Calculated properties

formula	space group	method	remark	average electron effective mass [m_0]
Ca6Se4S	C2	r²SCAN+D4	doubtful	0.58
monoclinic ordered BeZn0.5Cd0.5Se2	Pm	PBEsol+U	-	0.16
tetragonal B2PN	P-4m2	TM	-	0.26
tetragonal NaLaZrO4	P4/nmm	TASK	-	1.09
orthorhombic ordered Na0.5K0.5TlBr2	Cmmm	AM05	doubtful	0.33
monoclinic ordered Cs1.5K0.5AuP	Pm	HSE06	doubtful	0.39
cubic calcium gallate	Fd-3m	r²SCAN+rVV10	-	0.31
Ca3NF3	Pm-3m	TASK	-	0.71
Be2SeS	Cmmm	WC	-	0.46
cubic LiZrIrPb	F-43m	TM	-	5.06
Rb2AuCl	Fm-3m	EV93	-	0.64
orthorhombic AlB2PAs2	Imm2	PBEsol	-	0.34
tetragonal ordered Sr0.75Ca0.25Br2	I4/mmm	HSE12s	-	0.34
rhombohedral ordered In0.4Ga0.2Al0.4P	R3m	r²SCAN+D3(BJ)-ATM	doubtful	0.17
cubic MgHfIrIn	F-43m	r2SCAN	-	1.04
InGaAl4As6	P3m1	r2SCAN	-	0.12
tetragonal ordered Mg0.5Cd0.5SiP2	I-4	TASK	-	0.38
rhombohedral ordered Ca2PCl0.5I0.5	R-3m	HSE06	-	0.46
triclinic SnPbCl2I2	P-1	HLE17	-	0.58
tetragonal Al3NP2	P-4m2	r2SCAN	-	0.26
tetragonal ordered MgSn0.5Ge0.5P2	I-4	SOGGA11	-	0.43
tetragonal KTl2TaSe4	I-42m	LDA	-	0.93
orthorhombic Sr4Li3AgAs4	Imm2	MS1	doubtful	0.39
tetragonal InGa2PAs2	I-4m2	r2SCAN	-	0.06